{"formula": "an interstitial O2 molecule in amorphous InGaZnO4 of low density (5.24 g/cm³)", "case": "at a site beside a void where it rests at charge 0 as a triplet O2 molecule, with O bonded to no metal, and O bonded to no metal, Fermi level at the conduction band minimum, against O2 gas", "xc": "HSE06 hybrid DFT", "remark": "a learned potential made the glass; not checked against measurements, and a related check on crystals missed; without dispersion; one site in one model; includes a lasting rearrangement of the glass", "defect formation energy E^f[X^q] for q = -1 [eV]": -0.33, "defect formation energy E^f[X^q] for q = -2 [eV]": -1.28}
{"formula": "CCHC adsorbed on Ru(0001)", "xc": "optB88-vdW//rev-vdW-DF2", "remark": "the same calculation in rev-vdW-DF2 missed its lab check", "formation energy relative to CH4(g) and H2(g) [eV]": 3.42}
{"formula": "MoCp2Cl adsorbed on Mo(110)", "xc": "r2SCAN+rVV10//rev-vdW-DF2", "remark": "the same calculation in rev-vdW-DF2 missed its lab check; some starts fell apart, so it may be short-lived", "ΔE_f [Mo(s), CH4(g), HCl(g), H2(g) reference] [eV]": 7.39}
{"formula": "Zn(C2H5) adsorbed on the Rh(111) surface", "xc": "RPBE//rev-vdW-DF2", "remark": "the same calculation in rev-vdW-DF2 missed its lab check", "formation energy relative to Zn(s), CH4(g) and H2(g) [eV]": 0.92}